Computed values

Formula, Space group, Method, Result, observed
AlLi3P2, Cmce, DFT-r2SCAN, volumetric mass density 1.86 g/cm^3; energy above the convex hull of competing phases -83 meV/atom; cohesive energy (E_coh) 3.38 eV per atom, AlLi3P2 (orthorhombic): density 1.866 g/cm³ (X-ray density)
SnGa2O4Cl2, C2/m, r²SCAN+rVV10, volumetric mass density 4.81 g/cm^3; energy above the convex hull of competing phases 92 meV/atom; cohesive energy (E_coh) 4.38 eV per atom, -
Au2SrSi2, I4/mmm, DFT-PBE, volumetric mass density 8.82 g/cm^3; energy above the convex hull of competing phases -21 meV/atom; cohesive energy (E_coh) 3.87 eV per atom; density of states at the Fermi level 0.32 per eV per atom, -
AlNiPu, P-62m, DFT-r2SCAN, volumetric mass density 10.27 g/cm^3; energy above the convex hull of competing phases 17 meV/atom; cohesive energy (E_coh) 4.30 eV per atom; density of states at the Fermi level 0.79 per eV per atom, -
Hf8P9Se7, P4mm, r²SCAN+rVV10, volumetric mass density 8.81 g/cm^3; energy above the convex hull of competing phases 79 meV/atom; cohesive energy (E_coh) 5.53 eV per atom; density of states at the Fermi level 0.23 per eV per atom, -
Be2ErSi2, I4/mmm, DFT-r2SCAN, volumetric mass density 5.55 g/cm^3; density of states at the Fermi level 0.332 per eV per atom, -
TlCuSb2Se4, R3m, DFT-r2SCAN, volumetric mass density 6.51 g/cm^3; energy above the convex hull of competing phases 40 meV/atom; cohesive energy (E_coh) 2.93 eV per atom, -
IrTaTe2, P3m1, r²SCAN+rVV10, volumetric mass density 10.01 g/cm^3; energy above the convex hull of competing phases 91 meV/atom; cohesive energy (E_coh) 5.65 eV per atom, -